Simulation summary

1. Pd2As3N in P21: DFT-HSE06 (remark: doubtful: it includes the strain energy of another functional's geometry) formation energy 0.1 eV per atom
2. NaCl-type scandium monosulfide, Sn on the Sc site (SnSc), sublattice concentration 1/16: r²SCAN+SOC density of states within about 0.4 eV of the Fermi level 0.494 states/eV per atom
3. MnHgSe₂ in P6₃/mmc, no. 194, neutral Mn vacancy defect (VMn), periodic cell with 32 atoms: DFT-r2SCAN density of states within about 0.4 eV of the Fermi level 0.304 states/eV per atom, spin polarisation near the Fermi level 22.73 %, net spin moment of the cell 18.3 μB, largest spin moment on one atom 3.411 μB
4. Mg₅NiO₆ in C2/m, no. 12, neutral Mg vacancy defect (VMg) (site 1 of 3), periodic cell with 36 atoms: optPBE-vdW calculated widest gap near the Fermi level 2.080 eV, calculated gap between filled and empty levels 0.000 eV
5. Cr₄Fe in C2/m, no. 12: DFT-HSE06 density of states within about 0.2 eV of the Fermi level 0.380 states/eV per atom, spin polarisation near the Fermi level 6.96 %, largest spin moment on one atom 3.014 μB
6. YSc₅S₆ in C2/m, no. 12: DFT-PBEsol density of states within about 0.4 eV of the Fermi level 0.509 states/eV per atom, shear modulus (Hill average) 54.61 GPa, Young's modulus (Hill average) 140.3 GPa, Poisson's ratio (Hill average) 0.284, longitudinal speed of sound in a polycrystal 6.752 km/s, transverse speed of sound in a polycrystal 3.706 km/s
7. Ca2PtGe2 in C2/m, neutral Pt-on-Ge antisite (9-fold site), 30-atom cell, from the pure elements: DFT-r2SCAN formation energy 0.0 eV
8. Ti₆VSb₂ in P6̄2m, no. 189, neutral vanadium on the Sb site, periodic cell with 27 atoms: DFT-HSE06 density of states within about 0.4 eV of the Fermi level 0.696 states/eV per atom
9. Rb₄AuBr₃ in Cmmm, no. 65, neutral Br vacancy defect (VBr) (site 2 of 2), relative to the pure elements, supercell of 32 atoms: DFT-HSE06 (remark: doubtful: it includes the strain energy of another functional's geometry) formation energy 4.2 eV
10. YNiIn₂ in Cmcm, no. 63: PET-OMat-S (machine-learned potential) formation energy -0.5 eV per atom
11. Hg₂Zn₃Se₃Te₂ in Cm, no. 8, Mg on the Zn site (MgZn) (site 1 of 3), sublattice concentration 1/9: DFT-r2SCAN substitution energy -0.9 eV
12. Zr₂TiPt₂NiGe₃ in Imm2, no. 44: MACE-MPA-0 (machine-learned potential) shear modulus (Hill average) 58.81 GPa, Young's modulus (Hill average) 156.6 GPa, highest zone-centre vibration of the computed cell 248.6 cm⁻¹, energy of mixing from Ti3Pt2NiGe3 and Zr3Pt2NiGe3 in the Imm2 structure 11.11 meV/atom, Poisson's ratio (Hill average) 0.332, longitudinal speed of sound in a polycrystal 5.095 km/s
13. La₂Co₄Ge₃As in P4mm, no. 99, neutral Ge on the Co site (GeCo) (next to 2 As and 2 Ge), relative to the pure elements, supercell of 30 atoms: DFT-PBEsol formation energy 1.4 eV
14. trirutile-type MgBi₂O₆, Mo on the Mg site (MoMg), sublattice concentration 1/4: PET-OMAD-S (machine-learned potential) substitution energy -1.0 eV
15. RuO₂ (ruthenium(IV) oxide) in C2/m, no. 12, (110) surface, 9.0 Å thin film: DFT-r2SCAN density of states within about 0.2 eV of the Fermi level 0.470 states/eV per atom
16. MgAgInSe2S in Cm: DFT-r2SCAN electron effective mass 0.15 electron masses